{"formula": "AgCuAl3", "sg": "P-3m1", "case": "(11-20) slab, film thickness 8.4 Å", "xc": "r²SCAN+SOC", "calculated E_gap [eV]": 0.00}
{"formula": "ZrTi3Nb3", "case": "(001) slab, ca. 15 Å thick, in the ordered crystal's own setting, outermost Zr sites occupied by Sc", "xc": "GGA-PBEsol", "calculated E_gap [eV]": 0.00}
{"formula": "CsAuSe3", "sg": "C2/c", "case": "(001) surface, 14.1 Å film", "xc": "r²SCAN", "ionization energy [eV]": 5.08}
{"formula": "KScIn2Br6", "sg": "R3", "case": "Cd_In center (site 2 of 2), 1-in-6 replacement", "xc": "r²SCAN", "unit cell dimension a [Å]": 7.837, "unit-cell edge length c [Å]": 19.99, "mean dopant-site bond length (CN = 6) [Å]": 3.132, "per-atom volume change ΔV/V0 [%]": -0.926}
{"formula": "Mg2AgGeTe4", "sg": "I-42m", "case": "Sb substituting for Ge, 1 in 5", "xc": "r²SCAN", "energy of substitution [eV]": 0.14}
{"formula": "Pd2Al", "sg": "Pnma", "case": "Li_Al center, 1-in-8 replacement", "xc": "r²SCAN", "remark": "doubtful: it includes the strain energy of another functional's geometry", "energy of substitution [eV]": 1.25}
{"formula": "Zr3GeO8", "sg": "I-42m", "case": "Au_Zr center (8-fold site), 1-in-6 replacement", "xc": "AM05", "calculated largest energy gap near the Fermi level [eV]": 2.716, "calculated energy gap between occupied and unoccupied states [eV]": 0.000}
{"formula": "Sb2OS2", "sg": "Cmc21", "xc": "WC", "remark": "doubtful: it relaxed to a cell whose proportions differ from the given one's by over 8%", "formation energy per atom [eV/atom]": -0.56}
{"formula": "delafossite CuGaO2", "case": "Re_Ga center, dopant: Re, 7.69%", "xc": "GGA-PBEsol", "remark": "doubtful: the moment doesn't fit the electron count, so bands are partly filled on this k-mesh", "total spin moment per cell [Bohr magnetons]": 2.518, "highest spin moment of any atom [Bohr magnetons]": 1.397}
{"formula": "PdTe5", "sg": "P2/m", "case": "Pb substituting for Pd, 1 in 4", "xc": "HSE", "energy of substitution [eV]": 1.30}
{"formula": "Tl3SeF", "sg": "P21/m", "xc": "HSEsol", "calculated E_gap [eV]": 0.71}
{"formula": "Sn2ZrF8", "sg": "C2/m", "xc": "HSE", "remark": "doubtful", "effective mass of electrons [m0]": 1.19}